Computed values

compound  space group  system  method  remark  result
TaWN2  Imm2  (100) surface, 7.3 Å film  r2SCAN  -  density of states N(E) averaged over approximately E_F ± 0.2 eV 0.408 states/eV per atom
Heusler LiPd2Ge  Fm-3m  (110) surface, 8.5 Å film  r2SCAN  -  density of states N(E) averaged over approximately E_F ± 0.2 eV 0.370 states/eV per atom
MgPb  Pmma  (100) surface, 10.7 Å film  PBE+D3(BJ)  doubtful  density of states N(E) averaged over approximately E_F ± 0.2 eV 0.367 states/eV per atom
titanium  -  slab cut parallel to the (101̄0) plane, ≈10 Å thick, Ti → Al substitution at the outermost Ti sites  PBE  -  density of states N(E) averaged over approximately E_F ± 0.2 eV 1.258 states/eV per atom
W₃Ge₂Si₄  Fmm2  (010) facet, film 13.9 angstroms in thickness  PBE  -  density of states N(E) averaged over approximately E_F ± 0.2 eV 0.553 states/eV per atom
ordered W₀.₅Mo₀.₅Ge₀.₅Si₁.₅  Amm2  (010) facet, film 9.1 angstroms in thickness  AM05  -  density of states N(E) averaged over approximately E_F ± 0.2 eV 0.511 states/eV per atom
ordered TaS₀.₅Se₁.₅  Pm  two-dimensional crystal, 1L  PBE+D3(BJ)  -  density of states N(E) averaged over approximately E_F ± 0.2 eV 0.722 states/eV per atom
B2 TiRu  Pm3̄m  (110) facet, film 8.7 angstroms in thickness  PBE  -  density of states N(E) averaged over approximately E_F ± 0.2 eV 0.725 states/eV per atom
TaSnSe₄  P2/m  two-dimensional crystal, 1L  optB88-vdW  -  density of states N(E) averaged over approximately E_F ± 0.2 eV 0.451 states/eV per atom
ordered Ca₀.₇₅Sr₀.₂₅  Pm3̄m  -  r2SCAN  -  density of states N(E) averaged over approximately E_F ± 0.2 eV 1.226 states/eV per atom
BaFe2S3  Cmcm  (110) surface, 20.3 Å film  PBE  doubtful  density of states N(E) averaged over approximately E_F ± 0.2 eV 0.599 states/eV per atom
chromium monotelluride  -  slab cut parallel to the (101̄0) plane, ≈10 Å thick, Te → S substitution at the outermost Te sites  r²SCAN+rVV10  -  density of states N(E) averaged over approximately E_F ± 0.2 eV 0.333 states/eV per atom; spin polarization near the Fermi level 94.71 %; maximum site-projected spin moment 3.941 μ_B
PtTe  R3̄m  two-dimensional crystal, 2L  LDA  -  density of states N(E) averaged over approximately E_F ± 0.2 eV 0.472 states/eV per atom
manganosite (manganese(II) oxide)  -  (001) facet, film 13.0 angstroms in thickness  PBEsol  not the ground state  density of states N(E) averaged over approximately E_F ± 0.2 eV 0.494 states/eV per atom; spin polarization near the Fermi level 32.72 %; maximum site-projected spin moment 4.269 μ_B
ordered Hf₀.₅Ti₀.₅Si  P2₁/m  (010) facet, film 5.6 angstroms in thickness  PBEsol  -  density of states N(E) averaged over approximately E_F ± 0.2 eV 0.527 states/eV per atom
TiNbN₂  I4₁/amd  -  r2SCAN  -  density of states N(E) averaged over approximately E_F ± 0.2 eV 0.444 states/eV per atom